First-principles data

HfB$_2$O$_5$ in P2$_1$/c by HSE06 -> calculated band gap 6.27 eV